Formula & Space group & Case & Functional & Remark & Result \\
\hline
indium gallium zinc oxide (InGaZnO$_{4}$) & P2/m & Ir$_{Ga}$ defect, Ga and Zn ordered in rows, charge 0, spin 1, about Cs symmetry, nucleus: Zn with 4 O at 1.96 to 2.00 Å, 3.44 Å from the atom with the most spin, mean of 2 alike & DD-PBE0 on HSE06 geometries & the isotropic part lacks core polarization & a$_{iso}$(⁶⁷Zn) 3.31 MHz; ⁶⁷Zn dipolar hyperfine coupling T (A∥ = a$_{iso}$ + 2T) 0.48 MHz \\
baddeleyite-type hafnium(IV) oxide & - & Ta$_{Hf}$–N$_{O}$ center, oxygen site having 4 hafnium neighbours, mean distance 2.20 Å, excess of spin-up over spin-down worth 1 μB at charge +1 and 0 μB at charge 0, charge +1 relaxed to a metastable form & r²SCAN & one charge is never the lowest (negative U); from an extrapolated curve; such barriers missed their lab check, and real ones can be far lower & non-radiative electron-capture barrier by Marcus theory, starting from charge state +1 2.09 eV \\
non-crystalline In-Zn oxide of metal composition In:Zn = 1:3 & - & Zn atom (bonded to 4 O; to 5 O without the defect; 3.82 Å from the defect) at an O vacancy (charge 0; the missing O was bonded to 4 Zn; nearest metals Zn at 1.2 Å, Zn at 1.5 Å, Zn at 2.6 Å, Zn at 3.0 Å and Zn at 3.0 Å) & r²SCAN & not checked against measurements; a learned potential made the glass; it may ionize in a larger cell; includes a lasting rearrangement of the glass; with the core hole its sign may differ & initial-state chemical shift of the Zn 1s binding energy from its mean in the defect-free film 0.49 eV; Zn 1s binding energy shift in the initial-state approximation, relative to the same atom without the defect 0.32 eV \\
elemental rhodium (Rh) & Fm$\bar{3}$m & (5 5 -1) surface, unreconstructed (110) vicinal & r²SCAN+rVV10 on rescaled PBEsol geometries & not checked against measurements; run without spin, though a magnetic state lies lower & surface energy σ 2.98 J/m2 \\